First-principles data

compound	symmetry	method	remark	alloy formation enthalpy from the P1 parent compounds BeAl2Te3Se and BeGa2Te3Se [meV per atom]
BeAlGaTe3Se	P1	LDA	doubtful: it includes the strain energy of another functional's geometry	2.216